{"compound": "Ti3Te2", "space_group": "I4/mmm", "method": "r2SCAN+rVV10", "density [g/cm^3]": 6.01, "energy relative to competing phases [meV atom⁻¹]": 76, "cohesive energy Ec [eV/atom]": 4.59, "density of states at the Fermi level [per eV per atom]": 0.68}
{"compound": "CsTaAs2", "space_group": "C2/c", "method": "r2SCAN+rVV10", "density [g/cm^3]": 5.37, "energy relative to competing phases [meV atom⁻¹]": 256, "cohesive energy Ec [eV/atom]": 4.19}
{"compound": "MoSi2N4", "space_group": "R3m", "method": "r2SCAN+rVV10", "density [g/cm^3]": 4.81, "energy relative to competing phases [meV atom⁻¹]": 28, "cohesive energy Ec [eV/atom]": 6.10}
{"compound": "Sr2P7Br", "space_group": "P213", "method": "DFT (r2SCAN)", "density [g/cm^3]": 3.24, "energy relative to competing phases [meV atom⁻¹]": -15, "cohesive energy Ec [eV/atom]": 3.73}
{"compound": "orthorhombic perovskite samarium scandate", "method": "DFT (r2SCAN)", "density [g/cm^3]": 6.37, "energy relative to competing phases [meV atom⁻¹]": -25}
{"compound": "InBS3", "space_group": "R-3c", "method": "r2SCAN+rVV10", "density [g/cm^3]": 3.78, "energy relative to competing phases [meV atom⁻¹]": 61, "cohesive energy Ec [eV/atom]": 4.20}
{"compound": "LiAlTe2", "space_group": "I-42d", "method": "r2SCAN+rVV10", "density [g/cm^3]": 4.05, "energy relative to competing phases [meV atom⁻¹]": -56, "cohesive energy Ec [eV/atom]": 3.42}
{"compound": "ThBeN2", "space_group": "Pna21", "method": "DFT (r2SCAN)", "density [g/cm^3]": 7.32, "cohesive energy Ec [eV/atom]": 6.31, "experimental value": "ThBeN2 (hexagonal): density = 9.464 g/cm³ (X-ray density)"}
{"compound": "HgS3", "space_group": "C2", "method": "r2SCAN+rVV10", "density [g/cm^3]": 5.22, "cohesive energy Ec [eV/atom]": 2.55}
{"compound": "nickel diphosphide", "space_group": "Pnnm", "method": "DFT (r2SCAN)", "density [g/cm^3]": 4.87, "energy relative to competing phases [meV atom⁻¹]": -57, "cohesive energy Ec [eV/atom]": 4.24, "density of states at the Fermi level [per eV per atom]": 0.19, "experimental value": "NiP2 (C2/c): density = 4.62 g/cm³"}
{"compound": "In2RhCa", "space_group": "Cmcm", "method": "DFT (r2SCAN)", "density [g/cm^3]": 6.96, "cohesive energy Ec [eV/atom]": 3.71, "density of states at the Fermi level [per eV per atom]": 0.463}
{"compound": "InPt2Cs2", "space_group": "R-3m", "method": "r2SCAN+rVV10", "density [g/cm^3]": 6.03, "energy relative to competing phases [meV atom⁻¹]": 9, "cohesive energy Ec [eV/atom]": 3.60, "density of states at the Fermi level [per eV per atom]": 0.47}
{"compound": "Ag3SbSe2S2", "space_group": "C2", "method": "r2SCAN+rVV10", "density [g/cm^3]": 5.70, "energy relative to competing phases [meV atom⁻¹]": 42, "cohesive energy Ec [eV/atom]": 3.12}
{"compound": "lutetium scandate", "space_group": "Ibca", "method": "DFT (r2SCAN)", "density [g/cm^3]": 6.91, "energy relative to competing phases [meV atom⁻¹]": 16, "cohesive energy Ec [eV/atom]": 7.22}
{"compound": "Al25Cu5TeS39", "space_group": "P1", "method": "r2SCAN+rVV10", "density [g/cm^3]": 2.76, "energy relative to competing phases [meV atom⁻¹]": 43, "cohesive energy Ec [eV/atom]": 4.51}
{"compound": "ReRuAlSi2", "space_group": "P3m1", "method": "DFT (r2SCAN)", "density [g/cm^3]": 8.37, "energy relative to competing phases [meV atom⁻¹]": 440, "cohesive energy Ec [eV/atom]": 5.53, "density of states at the Fermi level [per eV per atom]": 0.36}
{"compound": "Y2CaBaF10", "space_group": "I4/mmm", "method": "r2SCAN+rVV10", "density [g/cm^3]": 4.74, "energy relative to competing phases [meV atom⁻¹]": 13, "cohesive energy Ec [eV/atom]": 6.00}
{"compound": "Mo3TiHf2C6", "space_group": "P63/mcm", "method": "DFT (r2SCAN)", "density [g/cm^3]": 9.77, "energy relative to competing phases [meV atom⁻¹]": 15, "cohesive energy Ec [eV/atom]": 7.29, "density of states at the Fermi level [per eV per atom]": 0.04}
{"compound": "ZrScC2", "space_group": "R-3m", "method": "DFT (r2SCAN)", "density [g/cm^3]": 5.13, "energy relative to competing phases [meV atom⁻¹]": 139, "cohesive energy Ec [eV/atom]": 6.89, "density of states at the Fermi level [per eV per atom]": 0.48}
{"compound": "barium monosilicide", "space_group": "Cmcm", "method": "r2SCAN+rVV10", "density [g/cm^3]": 4.42, "energy relative to competing phases [meV atom⁻¹]": -27, "cohesive energy Ec [eV/atom]": 4.08, "density of states at the Fermi level [per eV per atom]": 0.25, "experimental value": "density = 4.433 g/cm³ (X-ray)"}
{"compound": "VNb4Ge3", "space_group": "I4/mcm", "method": "DFT (r2SCAN)", "density [g/cm^3]": 8.22, "cohesive energy Ec [eV/atom]": 5.78, "density of states at the Fermi level [per eV per atom]": 0.468}
{"compound": "CmGe26Si26P", "space_group": "R3m", "method": "DFT (r2SCAN)", "density [g/cm^3]": 4.11, "energy relative to competing phases [meV atom⁻¹]": 97, "cohesive energy Ec [eV/atom]": 4.21}
{"compound": "Ni4GeAs3", "space_group": "P63/mmc", "method": "DFT (r2SCAN)", "density [g/cm^3]": 7.91, "energy relative to competing phases [meV atom⁻¹]": 7, "cohesive energy Ec [eV/atom]": 4.16, "density of states at the Fermi level [per eV per atom]": 0.45}
{"compound": "Ag3Zn4", "space_group": "P63/m", "method": "DFT (r2SCAN)", "density [g/cm^3]": 9.04, "energy relative to competing phases [meV atom⁻¹]": 18, "cohesive energy Ec [eV/atom]": 2.10, "density of states at the Fermi level [per eV per atom]": 0.26}
{"compound": "NaHg2", "space_group": "P6/mmm", "method": "DFT (r2SCAN)", "density [g/cm^3]": 9.67, "energy relative to competing phases [meV atom⁻¹]": -19, "cohesive energy Ec [eV/atom]": 0.94, "density of states at the Fermi level [per eV per atom]": 0.32, "experimental value": "density = 9.94 g/cm³ (modified AlB2 type)"}
{"compound": "ZrC53", "space_group": "F-43m", "method": "DFT (r2SCAN)", "density [g/cm^3]": 3.75, "energy relative to competing phases [meV atom⁻¹]": 402, "cohesive energy Ec [eV/atom]": 7.21}
{"compound": "SnPb4Au2Pt4Zr4Mg", "space_group": "I-4", "method": "r2SCAN+rVV10", "density [g/cm^3]": 12.03, "energy relative to competing phases [meV atom⁻¹]": 149, "cohesive energy Ec [eV/atom]": 5.26}
{"compound": "BeGa2O4", "space_group": "Fd-3m", "method": "DFT (r2SCAN)", "density [g/cm^3]": 5.59, "cohesive energy Ec [eV/atom]": 5.18}
{"compound": "Bi31In33O", "space_group": "Pm", "method": "r2SCAN+rVV10", "density [g/cm^3]": 8.69, "energy relative to competing phases [meV atom⁻¹]": 34, "cohesive energy Ec [eV/atom]": 2.66, "density of states at the Fermi level [per eV per atom]": 0.23}
{"compound": "La2N3H3", "space_group": "Fddd", "method": "DFT (r2SCAN)", "density [g/cm^3]": 4.59, "energy relative to competing phases [meV atom⁻¹]": 5, "cohesive energy Ec [eV/atom]": 4.64}
{"compound": "V8MgLi6NaB18F2", "space_group": "P3m1", "method": "DFT (r2SCAN)", "density [g/cm^3]": 3.42, "energy relative to competing phases [meV atom⁻¹]": 30, "cohesive energy Ec [eV/atom]": 5.40, "density of states at the Fermi level [per eV per atom]": 0.31}
{"compound": "TcCuO4", "space_group": "Pbcn", "method": "r2SCAN+U+rVV10", "density [g/cm^3]": 5.54, "energy relative to competing phases [meV atom⁻¹]": 43}